r2SCAN predicts that NaSc(CO3)2 (R-3) (no spin) has a bulk modulus B_0 of 62 GPa.
r2SCAN predicts that Ba1 In2 Rh3 (P6/mmm) (no spin) has a bulk modulus B_0 of 107 GPa.
PBE predicts that Eu1 Nb1 O3 (Pm-3m) has a bulk modulus B_0 of 177 GPa.
r2SCAN+rVV10 predicts that K2 Mg1 O6 Se2 (R-3m) has a bulk modulus B_0 of 62 GPa.
r2SCAN+rVV10 gives Au1 Te3 Th1 Tl1 (Cmcm) a bulk modulus B_0 of 33 GPa.
r2SCAN predicts that Be4 Co1 Ga1 (F-43m) has a bulk modulus B_0 of 161 GPa.
r2SCAN gives Ca1 N2 Ta2 (R-3m) a bulk modulus B_0 of 220 GPa.
r2SCAN predicts that As1 Se1 U1 (P4/nmm) has a bulk modulus B_0 of 83 GPa. In experiments on As1 Se1 U1 (P4/nmm), the bulk modulus is 99 GPa.